RuCoAl (space group Cmcm, orthorhombic) / PET-OMat-S (machine-learned potential) / formation enthalpy: -0.20 eV/atom
HfIrCuAl (space group F-43m, cubic) / HSE06 (remark: doubtful: it includes the strain energy of another functional's geometry) / formation enthalpy: -0.75 eV/atom
Ca2N2S (space group C2/c, monoclinic) / TM (remark: doubtful: it includes the strain energy of another functional's geometry) / formation enthalpy: -1.20 eV/atom
InGaAl4Se6 (space group Cm, monoclinic) / r2SCAN (remark: doubtful: it includes the strain energy of another functional's geometry) / formation enthalpy: -0.77 eV/atom